Calculated properties

| Compound | Symmetry | Functional | Result |
|---|---|---|---|
| Y2IrAg | Fm-3m | r²SCAN | average partial charge on yttrium by Bader partitioning 1.65 e; average partial charge on iridium by Bader partitioning -2.25 e; average partial charge on silver by Bader partitioning -1.05 e |
| Mg14NbSb | P-6m2 | r²SCAN | average partial charge on magnesium by Bader partitioning 0.65 e; average partial charge on niobium by Bader partitioning -6.10 e; average partial charge on antimony by Bader partitioning -2.72 e |
| Ba3UO6 | P2_1/c | r²SCAN | average partial charge on barium by Bader partitioning 1.58 e; average partial charge on uranium by Bader partitioning 2.93 e; average partial charge on oxygen by Bader partitioning -1.28 e |
| Ba2TiSi2O8 | P4bm | r²SCAN | average partial charge on barium by Bader partitioning 1.67 e; average partial charge on titanium by Bader partitioning 2.29 e; average partial charge on silicon by Bader partitioning 3.31 e; average partial charge on oxygen by Bader partitioning -1.53 e |